Relaxed structures from a DFT study of a Ge vacancy near the interface of pseudomorphic Si on Si0.75Ge0.25(001)

They can include metastable forms and reference structures, such as a clean host or a free molecule. Learned potentials proposed many of the starting structures, and made any amorphous part.

A periodic cell (Ge29Si210, charge +1, net moment 1 μB), relaxed in HSE06:
239
Lattice="12.287 0 0 0 12.287 0 0 0 32.6992" pbc="T T T"
Si 7.993 0.608 0.689
Si 11.676 1.88 0.698
Si 3.069 3.065 0.713
Si 6.746 4.332 0.693
Ge 10.443 5.531 0.72
Si 1.849 6.751 0.712
Si 5.524 8.003 0.709
Ge 9.209 9.224 0.718
Ge 0.639 10.408 0.693
Si 4.313 11.676 0.716
Ge 0.021 0.033 2.083
Si 3.702 1.233 2.073
Ge 7.389 2.472 2.079
Si 11.083 3.677 2.108
Si 2.436 4.903 2.057
Si 6.172 6.173 2.052
Si 9.85 7.385 2.121
Si 1.249 8.564 2.106
Si 4.908 9.835 2.081
Si 8.557 11.087 2.085
Si 5.529 1.821 3.447
Ge 4.295 5.559 3.428
Si 7.994 6.782 3.429
Si 6.737 10.458 3.448
Si 1.892 0.626 3.454
Si 9.261 3.065 3.469
Si 0.62 4.333 3.457
Si 11.697 7.979 3.471
Si 3.076 9.23 3.455
Ge 10.41 11.686 3.489
Si 6.155 0.014 4.818
Ge 8.63 4.933 4.84
Si 3.654 7.401 4.825
Si 7.37 8.608 4.77
Si 11.086 9.812 4.817
Si 2.504 11.09 4.803
Si 9.825 1.266 4.882
Ge 1.235 2.47 4.851
Ge 4.927 3.67 4.856
Si 0.024 6.157 4.854
Si 7.97 0.661 6.196
Si 6.783 4.303 6.237
Si 10.5 5.526 6.235
Si 1.859 6.777 6.222
Ge 5.538 7.971 6.182
Ge 9.224 9.179 6.178
Ge 0.644 10.483 6.2
Si 4.313 11.743 6.173
Si 11.66 1.855 6.252
Si 3.072 3.092 6.26
Si 0.026 0.045 7.619
Si 3.708 1.255 7.588
Si 7.384 2.476 7.586
Si 11.086 3.693 7.616
Si 2.467 4.938 7.592
Si 6.149 6.119 7.59
Si 9.824 7.329 7.583
Si 1.252 8.623 7.58
Ge 4.941 9.9 7.567
Ge 8.627 11.097 7.585
Si 5.542 1.892 8.942
Si 4.312 5.512 8.945
Si 7.988 6.72 8.929
Si 1.88 0.66 8.965
Si 9.226 3.069 8.95
Si 0.651 4.314 8.976
Ge 11.675 8.011 8.954
Ge 3.07 9.302 9.01
Si 6.777 10.473 8.969
Si 10.492 11.696 8.976
Ge 6.187 0.057 10.344
Si 9.85 1.237 10.307
Si 1.307 2.482 10.339
Si 4.919 3.696 10.335
Si 8.573 4.892 10.297
Si 0.029 6.149 10.32
Ge 7.397 8.596 10.32
Ge 3.7 7.358 10.35
Si 11.081 9.875 10.358
Si 2.46 11.184 10.415
Si 8.051 0.647 11.72
Ge 11.719 1.824 11.68
Si 6.751 4.299 11.692
Ge 10.419 5.567 11.662
Si 1.817 6.768 11.71
Si 5.556 7.961 11.723
Si 9.244 9.254 11.707
Si 0.639 10.469 11.717
Si 3.119 3.111 11.755
Ge 4.335 11.856 11.865
Si 7.418 2.479 13.031
Si 1.25 8.618 13.045
Ge 11.061 3.698 13.087
Si 2.441 4.949 13.052
Si 6.141 6.121 13.075
Si 9.789 7.41 13.058
Ge 4.918 9.819 13.104
Si 8.653 11.088 13.066
Si 0.052 12.274 13.092
Si 3.797 1.485 13.37
Si 9.171 3.099 14.437
Si 0.649 4.293 14.435
Si 4.29 5.474 14.404
Si 7.974 6.753 14.421
Ge 11.661 8.016 14.419
Si 6.822 10.426 14.418
Si 10.484 11.667 14.435
Si 1.884 0.614 14.465
Si 3.054 9.164 14.463
Si 4.797 3.457 15.565
Ge 9.809 1.231 15.796
Ge 1.182 2.431 15.845
Si 8.557 4.91 15.793
Ge 12.28 6.115 15.825
Si 3.68 7.312 15.799
Si 7.38 8.573 15.816
Si 11.045 9.854 15.824
Si 2.431 11.019 15.792
Si 6.199 12.034 15.98
Si 6.661 4.172 17.002
Si 3.086 3.043 17.145
Si 5.516 7.953 17.134
Si 7.971 0.619 17.201
Si 11.626 1.835 17.228
Si 10.388 5.495 17.177
Si 1.862 6.741 17.19
Si 9.211 9.197 17.162
Si 0.6 10.438 17.172
Si 4.231 11.651 17.173
Si 6.099 6.051 18.429
Si 3.671 1.221 18.529
Si 7.326 2.461 18.509
Si 11.02 3.68 18.547
Si 2.463 4.887 18.514
Si 9.811 7.347 18.517
Si 1.219 8.589 18.518
Si 4.915 9.784 18.514
Si 8.578 11.012 18.53
Si 12.272 12.271 18.536
Si 7.944 6.702 19.817
Si 1.827 0.603 19.88
Si 5.511 1.823 19.879
Si 9.175 3.06 19.875
Si 0.606 4.282 19.863
Si 4.295 5.503 19.859
Si 11.659 7.965 19.865
Si 3.053 9.207 19.871
Si 6.735 10.42 19.877
Si 10.425 11.657 19.876
Si 9.802 1.214 21.221
Si 1.213 2.447 21.226
Si 4.902 3.671 21.227
Si 8.574 4.902 21.22
Si 12.282 6.127 21.217
Si 3.683 7.355 21.21
Si 7.344 8.551 21.197
Si 11.038 9.804 21.219
Si 2.446 11.048 21.227
Si 6.129 12.268 21.228
Si 7.971 0.594 22.579
Si 11.652 1.831 22.569
Si 3.057 3.062 22.576
Si 6.742 4.286 22.58
Si 10.431 5.514 22.563
Si 1.835 6.748 22.567
Si 5.514 7.968 22.573
Si 9.191 9.181 22.558
Si 0.596 10.431 22.57
Si 4.286 11.661 22.58
Si 3.674 1.221 23.928
Si 7.361 2.442 23.929
Si 11.044 3.675 23.923
Si 2.448 4.908 23.926
Si 6.131 6.13 23.93
Si 9.82 7.353 23.922
Si 1.219 8.59 23.922
Si 4.906 9.816 23.925
Si 8.586 11.031 23.919
Si 12.272 12.276 23.922
Si 1.829 0.608 25.276
Si 5.518 1.833 25.28
Si 9.204 3.059 25.279
Si 0.602 4.295 25.274
Si 4.289 5.521 25.28
Si 7.979 6.744 25.278
Si 11.662 7.976 25.274
Si 3.061 9.208 25.275
Si 6.747 10.43 25.279
Si 10.431 11.657 25.273
Si 9.822 1.217 26.63
Si 1.221 2.454 26.629
Si 4.907 3.678 26.631
Si 8.592 4.902 26.632
Si 12.278 6.136 26.631
Si 3.678 7.367 26.628
Si 7.369 8.59 26.63
Si 11.053 9.82 26.629
Si 2.451 11.054 26.627
Si 6.135 12.277 26.63
Si 7.977 0.608 27.983
Si 11.667 1.84 27.982
Si 3.067 3.068 27.982
Si 6.748 4.292 27.985
Si 10.435 5.519 27.982
Si 1.838 6.755 27.981
Si 5.524 7.978 27.977
Si 9.211 9.211 27.983
Si 0.611 10.44 27.98
Si 4.292 11.668 27.983
Si 3.684 1.229 29.338
Si 7.365 2.45 29.339
Si 11.055 3.683 29.342
Si 2.457 4.915 29.333
Si 6.133 6.137 29.334
Si 9.822 7.365 29.331
Si 1.231 8.601 29.334
Si 4.917 9.822 29.327
Si 8.6 11.058 29.337
Si 0.004 12.285 29.332
Si 1.844 0.615 30.691
Si 5.524 1.843 30.7
Si 9.208 3.067 30.69
Si 0.62 4.303 30.688
Si 4.294 5.53 30.696
Si 7.975 6.758 30.681
Si 11.67 7.981 30.674
Si 3.082 9.209 30.685
Si 6.753 10.445 30.685
Si 10.448 11.681 30.683
Si 1.234 2.462 32.044
Si 8.576 4.913 32.028
Si 0.022 6.156 32.035
Si 7.345 8.595 32.031
Si 11.058 9.827 32.009
Si 2.501 11.063 32.028
Si 6.147 12.285 32.048
Si 9.838 1.232 32.05
Si 4.905 3.69 32.054
Si 3.686 7.373 32.057

A periodic cell (Ge29Si210, charge -3, net moment 1 μB), relaxed in HSE06:
239
Lattice="12.287 0 0 0 12.287 0 0 0 32.6992" pbc="T T T"
Si 7.999 0.61 0.694
Si 11.681 1.881 0.701
Si 3.073 3.063 0.716
Si 6.75 4.332 0.698
Ge 10.448 5.531 0.725
Si 1.855 6.748 0.715
Si 5.529 8.002 0.715
Ge 9.213 9.225 0.723
Ge 0.643 10.407 0.697
Si 4.317 11.676 0.721
Ge 0.03 0.035 2.091
Si 3.711 1.233 2.081
Ge 7.4 2.474 2.091
Si 11.093 3.678 2.116
Si 2.445 4.9 2.063
Si 6.182 6.172 2.061
Si 9.859 7.387 2.13
Si 1.259 8.562 2.112
Si 4.917 9.835 2.09
Si 8.567 11.092 2.094
Ge 4.306 5.554 3.439
Si 8.008 6.779 3.442
Si 1.903 0.625 3.465
Si 5.539 1.82 3.459
Si 9.277 3.066 3.485
Si 0.632 4.332 3.469
Si 11.71 7.979 3.481
Si 3.085 9.23 3.466
Si 6.75 10.46 3.458
Ge 10.423 11.688 3.504
Si 6.169 0.014 4.835
Si 3.665 7.398 4.836
Si 7.388 8.61 4.779
Si 11.111 9.814 4.83
Si 2.517 11.091 4.819
Si 9.844 1.269 4.904
Ge 1.25 2.468 4.868
Ge 4.944 3.667 4.876
Ge 8.654 4.934 4.864
Si 0.039 6.158 4.866
Si 7.988 0.66 6.215
Si 1.87 6.779 6.238
Ge 5.553 7.973 6.188
Ge 9.25 9.177 6.186
Ge 0.663 10.489 6.23
Si 4.326 11.744 6.193
Si 11.682 1.853 6.282
Si 3.087 3.088 6.281
Si 6.805 4.299 6.258
Si 10.531 5.52 6.267
Si 3.729 1.255 7.618
Si 7.405 2.471 7.614
Si 2.478 4.938 7.606
Si 6.166 6.123 7.597
Si 9.848 7.333 7.602
Si 1.276 8.626 7.608
Ge 4.953 9.892 7.582
Ge 8.656 11.09 7.597
Si 0.06 0.054 7.666
Si 11.13 3.689 7.661
Si 4.327 5.511 8.943
Si 8.008 6.72 8.939
Si 1.916 0.67 9.026
Si 5.564 1.888 8.973
Si 9.258 3.063 8.977
Si 0.708 4.286 9.04
Ge 11.697 8.016 8.985
Ge 3.086 9.317 9.05
Si 6.802 10.465 8.965
Si 10.511 11.703 9.004
Ge 6.198 0.017 10.346
Si 4.915 3.713 10.342
Si 8.584 4.895 10.309
Si 0.051 6.143 10.344
Ge 7.409 8.592 10.332
Si 9.883 1.237 10.353
Ge 3.712 7.348 10.359
Si 11.11 9.889 10.395
Si 1.44 2.49 10.459
Si 2.54 11.206 10.479
Si 8.047 0.667 11.722
Ge 11.78 1.819 11.712
Si 6.766 4.275 11.678
Ge 10.43 5.561 11.674
Si 1.835 6.756 11.735
Si 5.566 7.938 11.736
Si 9.25 9.271 11.726
Si 0.68 10.501 11.746
Si 3.308 3.008 11.931
Ge 4.389 11.942 11.975
Si 7.069 2.369 13.043
Si 2.449 4.908 13.048
Ge 10.972 3.659 13.108
Si 6.125 6.089 13.069
Si 9.778 7.408 13.062
Si 1.267 8.626 13.055
Ge 4.95 9.814 13.079
Si 8.639 11.104 13.083
Si 0.197 0.031 13.165
Si 4.65 1.598 13.828
Si 2.167 0.682 14.446
Si 8.985 3.035 14.371
Si 0.612 4.268 14.418
Si 4.254 5.516 14.436
Si 7.949 6.752 14.421
Ge 11.658 8.024 14.414
Si 10.522 11.697 14.413
Si 3.066 9.212 14.465
Si 6.793 10.465 14.466
Si 5.907 0.072 15.575
Si 4.76 3.506 15.574
Ge 9.721 1.226 15.771
Ge 1.192 2.403 15.812
Si 8.513 4.882 15.759
Ge 12.267 6.106 15.807
Si 3.664 7.36 15.792
Si 7.355 8.594 15.784
Si 11.021 9.867 15.812
Si 2.421 11.055 15.804
Si 7.775 0.591 17.034
Si 6.613 4.203 17.004
Si 10.355 5.486 17.139
Si 5.503 7.976 17.135
Si 9.177 9.206 17.142
Si 4.274 11.632 17.128
Si 11.585 1.836 17.167
Si 3.053 3.084 17.152
Si 1.845 6.752 17.177
Si 0.581 10.442 17.151
Si 7.292 2.434 18.435
Si 6.079 6.072 18.421
Si 8.495 11.068 18.437
Si 3.649 1.207 18.471
Si 10.996 3.674 18.512
Si 2.43 4.902 18.519
Si 9.783 7.349 18.485
Si 1.191 8.595 18.504
Si 4.88 9.81 18.499
Si 12.228 12.28 18.499
Si 1.803 0.609 19.834
Si 5.481 1.826 19.834
Si 9.135 3.047 19.821
Si 0.569 4.292 19.849
Si 7.921 6.713 19.804
Si 11.629 7.963 19.842
Si 6.714 10.422 19.848
Si 10.36 11.663 19.811
Si 4.271 5.519 19.852
Si 3.036 9.206 19.853
Si 9.773 1.214 21.183
Si 1.19 2.446 21.196
Si 4.881 3.669 21.198
Si 8.55 4.893 21.184
Si 12.248 6.131 21.205
Si 3.655 7.363 21.204
Si 7.328 8.565 21.178
Si 10.998 9.82 21.174
Si 2.418 11.055 21.195
Si 6.105 12.275 21.194
Si 11.627 1.83 22.538
Si 10.399 5.51 22.543
Si 9.172 9.188 22.539
Si 0.565 10.435 22.534
Si 7.947 0.598 22.552
Si 3.035 3.063 22.551
Si 6.721 4.286 22.555
Si 1.81 6.747 22.553
Si 5.496 7.976 22.555
Si 4.264 11.666 22.55
Si 3.656 1.223 23.906
Si 7.344 2.445 23.908
Si 11.025 3.672 23.901
Si 2.428 4.906 23.908
Si 6.114 6.133 23.909
Si 9.798 7.356 23.902
Si 1.194 8.597 23.898
Si 4.887 9.824 23.904
Si 8.568 11.039 23.899
Si 12.25 12.278 23.898
Si 1.811 0.608 25.255
Si 5.502 1.835 25.262
Si 9.189 3.059 25.263
Si 0.585 4.291 25.259
Si 4.274 5.521 25.263
Si 7.961 6.747 25.263
Si 11.645 7.976 25.257
Si 3.042 9.211 25.255
Si 6.731 10.435 25.262
Si 10.414 11.66 25.257
Si 9.811 1.219 26.618
Si 1.208 2.453 26.616
Si 4.896 3.68 26.617
Si 8.581 4.904 26.618
Si 12.267 6.137 26.615
Si 3.665 7.37 26.611
Si 7.355 8.594 26.617
Si 11.04 9.822 26.614
Si 2.438 11.056 26.612
Si 6.124 12.281 26.618
Si 7.968 0.609 27.974
Si 11.658 1.839 27.974
Si 3.057 3.068 27.971
Si 6.74 4.292 27.975
Si 10.426 5.52 27.971
Si 1.828 6.755 27.969
Si 5.513 7.979 27.967
Si 9.2 9.212 27.974
Si 0.601 10.44 27.968
Si 4.282 11.669 27.973
Si 12.285 -0.001 29.326
Si 3.68 1.23 29.332
Si 7.36 2.452 29.333
Si 11.051 3.684 29.335
Si 2.453 4.917 29.326
Si 6.129 6.138 29.327
Si 9.817 7.366 29.324
Si 1.226 8.602 29.326
Si 4.91 9.825 29.321
Si 8.594 11.059 29.332
Si 1.842 0.614 30.687
Si 5.521 1.843 30.697
Si 9.205 3.069 30.688
Si 0.618 4.303 30.684
Si 4.293 5.529 30.693
Si 7.972 6.759 30.678
Si 11.668 7.98 30.671
Si 3.078 9.208 30.683
Si 6.749 10.445 30.683
Si 10.445 11.682 30.681
Si 6.149 -0.001 32.049
Si 9.84 1.235 32.05
Si 1.236 2.463 32.043
Si 8.578 4.915 32.029
Si 0.026 6.156 32.034
Si 7.346 8.597 32.032
Si 11.059 9.828 32.008
Si 2.503 11.064 32.028
Si 4.908 3.69 32.055
Si 3.69 7.373 32.057

A periodic cell (Ge59Si420, charge +2), relaxed in HSE06:
479
Lattice="12.287 12.287 0 -12.287 12.287 0 0 0 32.6992" pbc="T T T"
Si -0.616 1.872 0.69
Ge -1.847 5.526 0.712
Si 1.847 6.747 0.705
Si -6.767 7.999 0.705
Si 5.519 8.002 0.704
Ge -3.082 9.22 0.711
Ge 9.205 9.221 0.712
Ge 0.636 10.404 0.687
Si -7.977 11.672 0.712
Si 4.31 11.673 0.714
Si -4.299 12.891 0.683
Si 7.989 12.891 0.685
Si -0.615 14.161 0.69
Si -9.222 15.347 0.708
Si 3.066 15.347 0.709
Si -5.546 16.616 0.686
Si 6.741 16.615 0.687
Ge -1.847 17.814 0.712
Si 1.847 19.033 0.707
Ge 0.636 22.691 0.688
Si 2.428 4.896 2.047
Si -6.123 6.167 2.044
Si 6.164 6.169 2.042
Si 2.428 17.183 2.05
Ge 0.013 0.025 2.076
Si -1.216 3.667 2.094
Si -2.445 7.378 2.11
Si 1.243 8.558 2.098
Si -7.385 9.829 2.075
Si 4.902 9.831 2.078
Si -3.738 11.081 2.075
Si 8.55 11.082 2.078
Ge 0.014 12.314 2.075
Si -8.594 13.514 2.067
Si 3.694 13.514 2.069
Ge -4.909 14.754 2.069
Ge 7.379 14.753 2.072
Si -1.214 15.957 2.096
Si -2.444 19.666 2.11
Si 1.243 20.844 2.098
Si 0.609 4.317 3.439
Ge 4.288 5.55 3.415
Si -4.3 6.772 3.419
Si -9.219 9.221 3.447
Si 3.067 9.223 3.449
Si -5.556 10.449 3.44
Si 6.732 10.451 3.443
Si -10.404 12.904 3.446
Si 1.882 12.904 3.448
Si -6.767 14.1 3.439
Si 5.52 14.1 3.442
Si 0.609 16.606 3.444
Ge 4.288 17.835 3.419
Si -4.301 19.063 3.416
Si -3.036 3.057 3.459
Si -0.597 7.967 3.457
Ge -1.886 11.677 3.476
Ge 10.402 11.676 3.482
Si -3.037 15.346 3.456
Si -0.597 20.255 3.46
Ge 1.222 2.459 4.84
Ge -3.671 4.922 4.829
Si 0.006 6.134 4.828
Si 3.644 7.389 4.812
Si -4.925 8.596 4.759
Si 7.364 8.597 4.76
Si -1.211 9.8 4.798
Si -9.796 11.077 4.793
Si 2.489 11.08 4.798
Si -6.143 12.29 4.807
Si 6.145 12.292 4.812
Ge 1.221 14.746 4.843
Ge -7.372 15.948 4.845
Ge 4.915 15.947 4.85
Ge -3.673 17.213 4.823
Si 0.007 18.426 4.835
Si 3.643 19.675 4.813
Si -1.211 22.084 4.805
Si -2.477 13.545 4.864
Si 9.812 13.544 4.871
Si -0.642 1.845 6.239
Si 3.059 3.081 6.246
Si -1.8 5.513 6.221
Si 1.839 6.747 6.187
Ge -6.756 7.953 6.166
Ge 5.531 7.96 6.166
Ge -3.065 9.16 6.162
Ge 0.622 10.467 6.189
Si -7.986 11.726 6.16
Si 4.3 11.728 6.165
Si -4.327 12.935 6.181
Si 7.961 12.938 6.188
Si -0.649 14.13 6.236
Si -5.517 16.582 6.223
Si 6.772 16.578 6.229
Si -1.808 17.803 6.219
Si 1.843 19.037 6.198
Ge -3.068 21.449 6.172
Ge 0.629 22.755 6.19
Si 3.058 15.365 6.251
Si 1.22 8.579 7.535
Ge -7.36 9.878 7.549
Si 1.223 20.874 7.548
Si 0.002 0.032 7.603
Si -1.219 3.681 7.604
Si 2.452 4.924 7.576
Si -2.474 7.312 7.572
Ge 4.93 9.88 7.552
Ge -3.667 11.078 7.561
Ge 8.622 11.081 7.569
Si -0.006 12.322 7.605
Si -8.596 13.526 7.568
Si 3.689 13.526 7.577
Si -4.916 14.751 7.567
Si 7.372 14.75 7.578
Si -1.227 15.972 7.595
Si 2.451 17.21 7.58
Si -6.149 18.396 7.577
Si 6.136 18.393 7.58
Si -2.474 19.596 7.582
Si 4.3 5.504 8.927
Si -4.309 6.705 8.918
Ge -0.625 7.989 8.944
Ge 3.034 9.234 8.943
Si -5.51 10.442 8.938
Si 6.776 10.457 8.947
Si -10.426 12.931 8.941
Si 1.848 12.924 8.937
Si -6.759 14.162 8.916
Si 5.527 14.161 8.928
Si -3.084 15.343 8.941
Si 9.212 15.347 8.945
Si 0.617 16.591 8.949
Si 4.301 17.778 8.934
Si -4.318 18.995 8.929
Si 0.633 4.309 8.96
Ge -9.24 9.24 8.963
Si -1.825 11.68 8.977
Si 10.477 11.688 8.974
Ge -0.624 20.278 8.955
Si 1.273 2.466 10.312
Si -3.726 4.887 10.292
Si 0.025 6.135 10.322
Ge 3.694 7.341 10.342
Ge -4.904 8.578 10.311
Ge 7.389 8.588 10.315
Si -1.23 9.851 10.349
Si -9.89 11.111 10.329
Si 2.399 11.09 10.31
Ge -6.111 12.314 10.293
Ge 6.177 12.318 10.316
Si -2.468 13.523 10.311
Si 9.823 13.513 10.306
Si 1.266 14.764 10.295
Si -7.378 15.969 10.302
Si 4.909 15.965 10.321
Si -3.716 17.164 10.297
Si 0.028 18.417 10.322
Ge 3.689 19.618 10.346
Si -1.228 22.147 10.351
Ge -0.587 1.819 11.68
Si 3.103 3.103 11.71
Ge -1.874 5.562 11.661
Si 1.824 6.744 11.714
Si -6.736 7.932 11.718
Si 5.55 7.957 11.718
Si -3.063 9.239 11.701
Si 9.228 9.254 11.711
Si 0.615 10.436 11.695
Ge -7.984 11.695 11.719
Ge 4.261 11.689 11.69
Si -4.286 12.899 11.728
Si 8.029 12.926 11.72
Ge -0.59 14.091 11.676
Si 3.07 15.368 11.691
Si -5.572 16.594 11.69
Si 6.747 16.581 11.682
Ge -1.878 17.853 11.667
Si 1.822 19.018 11.726
Si 0.621 22.728 11.709
Si 1.252 8.604 13.043
Si -4.835 14.793 13.002
Si 7.388 14.766 13.047
Si 1.248 20.886 13.045
Ge -1.237 3.698 13.098
Si 2.455 4.921 13.067
Si -2.502 7.406 13.061
Ge -7.371 9.781 13.102
Ge 4.931 9.808 13.103
Si -3.662 11.065 13.073
Si 8.62 11.081 13.073
Si 0.018 12.24 13.084
Si -8.645 13.544 13.076
Si 3.644 13.539 13.069
Ge -1.239 15.975 13.079
Si 2.459 17.191 13.069
Si -6.129 18.424 13.078
Si 6.144 18.399 13.079
Si -2.499 19.702 13.062
Si 0.025 24.542 13.077
Si 0.646 4.301 14.434
Si 4.307 5.512 14.405
Si -4.317 6.773 14.432
Ge -0.626 8.019 14.418
Si -5.498 10.465 14.429
Si -1.828 11.657 14.429
Si 10.461 11.672 14.437
Si 1.85 12.856 14.43
Ge 5.526 14.134 14.438
Si 0.644 16.575 14.444
Si 4.294 17.809 14.44
Si -4.305 19.062 14.439
Ge -0.626 20.308 14.426
Si 3.054 9.178 14.457
Si 6.802 10.46 14.463
Si -10.421 12.874 14.461
Si -3.128 15.385 14.486
Si 9.169 15.397 14.451
Si 3.041 21.467 14.467
Ge 1.219 2.445 15.825
Si -3.704 4.944 15.813
Ge 0.013 6.131 15.832
Si 3.697 7.349 15.816
Si -4.913 8.61 15.816
Si 7.384 8.609 15.806
Si -1.235 9.859 15.827
Si -9.848 11.027 15.805
Si 2.459 11.031 15.805
Si 6.141 12.265 15.826
Ge -2.458 13.511 15.814
Ge 9.8 13.525 15.814
Ge 1.247 14.718 15.822
Si -7.388 16.023 15.832
Si 4.915 16.001 15.825
Si -3.689 17.239 15.812
Ge 0.019 18.414 15.833
Si 3.686 19.641 15.81
Si -1.243 22.152 15.828
Si -6.133 12.198 15.877
Si -5.512 16.567 17.148
Si -0.637 1.844 17.217
Si -1.872 5.519 17.187
Si 1.881 6.758 17.195
Si -6.76 7.992 17.154
Si 5.538 7.988 17.151
Si -3.074 9.219 17.165
Si 9.213 9.217 17.175
Si 0.616 10.45 17.169
Si -8.029 11.683 17.159
Si 4.293 11.657 17.163
Si -4.331 12.925 17.187
Si 7.948 12.888 17.2
Si -0.612 14.133 17.218
Si -9.185 15.331 17.177
Si 3.107 15.366 17.196
Si 6.755 16.604 17.171
Si -1.86 17.805 17.196
Si 1.88 19.047 17.205
Si 0.601 22.738 17.178
Si -1.244 3.691 18.546
Si 2.481 4.915 18.533
Si 6.128 6.143 18.508
Si -6.144 6.154 18.526
Si -2.462 7.375 18.527
Si 1.236 8.608 18.526
Si -7.364 9.826 18.516
Si 4.912 9.823 18.521
Si -3.707 11.043 18.526
Si 8.591 11.051 18.537
Si 0.003 12.28 18.538
Si 12.281 12.285 18.542
Si -8.596 13.51 18.547
Si 3.696 13.506 18.526
Si -4.924 14.753 18.546
Si 7.362 14.753 18.527
Si -1.236 15.974 18.549
Si 2.467 17.198 18.547
Si -2.458 19.662 18.527
Si 1.23 20.894 18.527
Si 0.618 4.295 19.874
Si 4.311 5.523 19.886
Si -4.304 6.766 19.879
Si -0.612 7.986 19.87
Si -9.22 9.23 19.876
Si 3.074 9.216 19.879
Si -5.54 10.446 19.884
Si 6.75 10.435 19.882
Si -1.852 11.676 19.873
Si 10.435 11.667 19.886
Si -10.451 12.903 19.888
Si 1.849 12.903 19.88
Si -6.758 14.129 19.896
Si 5.529 14.129 19.884
Si -3.074 15.357 19.895
Si 9.203 15.356 19.889
Si 0.616 16.591 19.888
Si 4.307 17.822 19.888
Si -4.302 19.035 19.868
Si -0.613 20.273 19.88
Si 1.226 2.46 21.235
Si -3.691 4.918 21.231
Si 0.006 6.145 21.224
Si 3.686 7.374 21.231
Si -4.919 8.6 21.236
Si 7.362 8.591 21.227
Si -1.237 9.826 21.223
Si -9.829 11.063 21.237
Si 2.46 11.06 21.231
Si -6.143 12.286 21.242
Si 6.143 12.284 21.232
Si -2.462 13.51 21.237
Si 9.823 13.512 21.235
Si 1.229 14.744 21.232
Si -7.371 15.973 21.244
Si 4.916 15.974 21.235
Si -3.691 17.203 21.235
Si 0.001 18.434 21.234
Si 3.689 19.668 21.229
Si -1.232 22.112 21.233
Si -0.619 1.842 22.582
Si 3.068 3.074 22.587
Si -1.841 5.527 22.575
Si 1.843 6.758 22.581
Si -6.761 7.991 22.586
Si 5.527 7.982 22.585
Si -3.074 9.215 22.582
Si 0.61 10.447 22.575
Si -7.989 11.676 22.589
Si 4.3 11.674 22.584
Si -4.3 12.897 22.591
Si 7.984 12.895 22.585
Si -0.615 14.129 22.582
Si 3.071 15.362 22.583
Si -5.528 16.586 22.591
Si 6.757 16.588 22.586
Si -1.844 17.817 22.582
Si 1.843 19.053 22.581
Si -3.076 21.494 22.579
Si 0.611 22.731 22.583
Si -0.003 0.001 23.933
Si -1.23 3.687 23.932
Si 2.454 4.917 23.936
Si -6.145 6.144 23.934
Si 6.141 6.142 23.938
Si -2.456 7.37 23.929
Si 1.224 8.603 23.928
Si -7.373 9.832 23.937
Si 4.914 9.829 23.932
Si -3.685 11.055 23.94
Si 8.598 11.052 23.933
Si -0.002 12.287 23.933
Si -8.603 13.519 23.937
Si 3.684 13.518 23.932
Si -4.914 14.741 23.938
Si 7.372 14.742 23.933
Si -1.231 15.973 23.932
Si 2.457 17.206 23.931
Si -2.46 19.656 23.934
Si 1.227 20.891 23.935
Si 0.611 4.303 25.285
Si 4.298 5.529 25.285
Si -4.299 6.755 25.282
Si -0.616 7.987 25.283
Si -9.217 9.218 25.285
Si 3.069 9.218 25.28
Si -5.53 10.443 25.288
Si 6.756 10.441 25.285
Si -1.842 11.673 25.288
Si 10.442 11.671 25.284
Si -10.448 12.904 25.285
Si 1.841 12.904 25.282
Si -6.759 14.129 25.286
Si 5.528 14.129 25.282
Si -3.071 15.357 25.286
Si 9.214 15.357 25.284
Si 0.613 16.591 25.282
Si 4.299 17.817 25.283
Si -4.301 19.042 25.286
Si -0.617 20.274 25.285
Si 1.227 2.461 26.636
Si -3.689 4.911 26.634
Si -0.003 6.145 26.636
Si 3.682 7.374 26.63
Si -4.912 8.598 26.634
Si 7.373 8.599 26.635
Si -1.228 9.83 26.636
Si -9.83 11.062 26.634
Si 2.457 11.061 26.632
Si -6.146 12.286 26.636
Si 6.14 12.286 26.633
Si -2.457 13.516 26.64
Si 9.828 13.515 26.637
Si 1.228 14.749 26.634
Si -7.374 15.972 26.634
Si 4.914 15.972 26.632
Si -3.689 17.198 26.637
Si -0.003 18.431 26.636
Si 3.684 19.661 26.631
Si -1.229 22.117 26.636
Si -0.614 1.846 27.988
Si 3.072 3.074 27.986
Si -1.847 5.525 27.985
Si 1.843 6.761 27.983
Si -6.758 7.983 27.979
Si 5.527 7.984 27.979
Si -3.072 9.217 27.987
Si 9.214 9.217 27.987
Si 0.617 10.445 27.983
Si -7.989 11.674 27.988
Si 4.298 11.674 27.986
Si -4.304 12.901 27.987
Si 7.982 12.901 27.985
Si -0.612 14.135 27.988
Si 3.073 15.361 27.984
Si -5.534 16.584 27.987
Si 6.753 16.584 27.985
Si -1.847 17.812 27.986
Si 1.843 19.048 27.983
Si 0.616 22.732 27.984
Si -1.231 3.687 29.343
Si 2.458 4.919 29.334
Si 6.134 6.141 29.333
Si -2.464 7.368 29.332
Si 1.233 8.605 29.334
Si -7.369 9.825 29.328
Si 4.917 9.826 29.327
Si -3.687 11.061 29.338
Si 8.599 11.061 29.337
Si -12.283 12.289 29.334
Si 0.006 12.289 29.334
Si -8.602 13.52 29.34
Si 3.686 13.52 29.338
Si -4.921 14.741 29.34
Si 7.365 14.741 29.338
Si -1.229 15.975 29.344
Si 2.459 17.206 29.333
Si 6.134 18.427 29.333
Si -2.464 19.656 29.332
Si 1.232 20.891 29.334
Si 0.621 4.304 30.687
Si 4.295 5.532 30.694
Si -4.313 6.758 30.679
Si -0.616 7.982 30.672
Si -9.204 9.209 30.685
Si 3.083 9.21 30.684
Si -5.534 10.445 30.684
Si 6.752 10.446 30.684
Si -1.839 11.682 30.681
Si 10.447 11.681 30.681
Si -10.442 12.902 30.69
Si 1.846 12.903 30.69
Si -6.763 14.131 30.698
Si 5.524 14.131 30.698
Si -3.078 15.355 30.689
Si 9.208 15.354 30.688
Si 0.622 16.592 30.687
Si 4.295 17.818 30.695
Si -4.313 19.046 30.679
Si -0.616 20.269 30.673
Si 1.231 2.46 32.041
Si -3.715 4.912 32.023
Si 0.02 6.155 32.031
Si -4.946 8.594 32.027
Si 7.341 8.595 32.028
Si -1.232 9.826 32.005
Si -9.789 11.062 32.025
Si 2.499 11.063 32.026
Si -6.144 12.284 32.044
Si 6.143 12.284 32.045
Si -2.453 13.518 32.045
Si 9.833 13.517 32.045
Si 1.232 14.748 32.041
Si -7.386 15.975 32.05
Si -3.714 17.2 32.023
Si 0.021 18.442 32.031
Si -1.232 22.113 32.005
Si 3.684 7.373 32.053
Si 4.901 15.975 32.051
Si 3.684 19.659 32.054
